First-principles data

With DFT (PBEsol), we obtain for BaCO3 (barium carbonate) (space group No. 160) (biaxially strained by -1% in the (0001) plane) an energy relative to the unstrained structure of 0.983 meV atom⁻¹ and a half-trace of the in-plane stress tensor (compression negative) of -1.043 GPa.